[mBEEF] SrAg2Te2 (space group #164): effective mass of electrons = 0.14 m_0
[HSE] Si3CSn2 (space group Imm2), +1.5% biaxial strain in the (100) plane: calculated Eg = 0.0 eV